DFT results

Compound; Space group; Case; Theory; Work function [eV]
ScRh3Si7(11-23) surface; R-3c, rhombohedral; Sc-terminated, with Si beneath; DFT-r2SCAN; 4.03
Zr2TiN(011) surface; Immm, orthorhombic; Zr-terminated, with N beneath; DFT-r2SCAN; 3.44
Sr3Cu2Ga4(100) surface; C2/m, monoclinic; Sr-terminated, with Ga beneath; DFT-r2SCAN; 2.72
Ba2Ag4In3Sn; P-4m2; (001) surface, ending in half a plane of Ba over In; DFT-r2SCAN; 2.00